{"compound": "Rb2CaBr2I2", "space_group": "I4/mmm", "method": "rev-vdW-DF2", "elastic constant C44 [GPa]": 1.20, "highest zone-centre vibration of the computed cell [cm⁻¹]": 230.0, "Poisson's ratio (Hill average)": 0.356, "longitudinal speed of sound in a polycrystal [km/s]": 2.522, "transverse speed of sound in a polycrystal [km/s]": 1.193, "elastic Debye temperature [K]": 115.2}
{"compound": "ScIr2Ga", "space_group": "Fm-3m", "system": "-2% biaxial strain in the (110) plane", "method": "r2SCAN", "remark": "without LO-TO splitting", "top optical phonon [cm⁻¹]": 312}
{"compound": "LiSr2BiO (lithium strontium bismuth oxide)", "space_group": "P4/mmm", "method": "SG4", "lowest optical phonon at the zone centre (negative if imaginary) [cm⁻¹]": -168.2}
{"compound": "YBiO3", "space_group": "R3c", "method": "CAM-B3LYP", "volume [Å³ per atom]": 16.8}
{"compound": "MoSiC2", "space_group": "P63mc", "method": "BEEF-vdW", "computed band gap [eV]": 0.00}
{"compound": "HfZr2S2Se4", "space_group": "P3m1", "system": "at a pressure of 3 GPa", "method": "rVV10", "computed smallest direct gap [eV]": 0.878}
{"compound": "K2NiF4-type Ba2ZrO4", "system": "biaxially strained by -3% in the (001) plane", "method": "rigid-ion Morse (force field)", "lowest optical phonon at the zone centre (negative if imaginary) [cm⁻¹]": 86.07}
{"compound": "Sr2CuAgF8 (strontium copper silver fluoride)", "space_group": "Fmmm", "method": "LDA", "remark": "doubtful: it includes the strain energy of another functional's geometry", "energy of formation [eV per atom]": -2.91}
{"compound": "Hg2OS", "space_group": "Cm", "method": "HSE06", "volume [Å³ per atom]": 21.3}
{"compound": "Ge5SSe3Te", "space_group": "R3m", "method": "vdW-DF-C09", "hole mass (harmonic mean over directions) [m_e]": 0.362}
{"compound": "CsK2OCl", "space_group": "P4/mbm", "method": "r2SCAN", "elastic constant C13 [GPa]": 9.31, "elastic constant C33 [GPa]": 45.25, "elastic constant C44 [GPa]": 8.01, "Poisson's ratio (Hill average)": 0.267, "longitudinal speed of sound in a polycrystal [km/s]": 3.433, "transverse speed of sound in a polycrystal [km/s]": 1.935}
{"compound": "Pb2Sn2HgS5 (lead tin mercury sulfide)", "space_group": "Cm", "system": "biaxially strained by -0.75% in the (010) plane", "method": "RS-DDH+SOC", "computed band gap [eV]": 0.63}
{"compound": "Rb3Au2I", "space_group": "Immm", "method": "r2SCAN", "volume [Å³ per atom]": 45.2}
{"compound": "TaNbW2Mo8", "space_group": "P-1", "method": "MACE-MPA-0 (machine-learned potential)", "volume [Å³ per atom]": 16.1}
{"compound": "Zr3C2 (zirconium carbide)", "space_group": "R-3c", "method": "r2SCAN+SOC", "density of states within about 0.2 eV of the Fermi level [states/eV per atom]": 0.539}
{"compound": "h-TiAl2", "method": "PET-OMat-S (machine-learned potential)", "remark": "without LO-TO splitting", "top optical phonon [cm⁻¹]": 346}
{"compound": "RbCdInBr6 (rubidium cadmium indium bromide)", "space_group": "P312", "method": "r2SCAN", "volume [Å³ per atom]": 36.9}
{"compound": "Rb6OTe2", "space_group": "Fm-3m", "system": "constrained to the Cs6OTe2 lattice", "method": "PBEsol", "remark": "without LO-TO splitting", "top optical phonon [cm⁻¹]": 276}
{"compound": "In2Al3As3Sb2", "space_group": "R3m", "method": "r2SCAN", "remark": "without LO-TO splitting", "top optical phonon [cm⁻¹]": 353}
{"compound": "AlSnGe2C3N", "space_group": "Pm", "method": "PET-OMat-S (machine-learned potential)", "highest zone-centre vibration of the computed cell [cm⁻¹]": 754.5, "energy of mixing from AlSn3C3N and AlGe3C3N in the Pm structure [meV/atom]": 46.70}
{"compound": "post-perovskite MgGeO3", "space_group": "Cmcm", "system": "-2% biaxial strain in the (010) plane", "method": "rigid-ion Morse (force field)", "energy relative to the unstrained cell [meV/atom]": 12.42, "mean in-plane stress, positive in tension [GPa]": -10.97}
{"compound": "ThSeF2", "space_group": "Pmmn", "method": "SevenNet-0+D3(BJ) (machine-learned potential)", "volume [Å³ per atom]": 17.4}
{"compound": "Mg-Cu-Sn compound Mg2CuSn", "space_group": "P4/mmm", "method": "LDA", "energy of formation [eV per atom]": -0.10}
{"compound": "K5H3F2", "space_group": "C2/m", "method": "PET-MAD-S 1.6 (machine-learned potential)", "volume [Å³ per atom]": 20.6}